First-principles data

r²SCAN run on NaLuPd6O8 in Pm-3, neutral O vacancy, supercell size: 32 atoms finished: calculated gap between filled and empty levels = 0.000 eV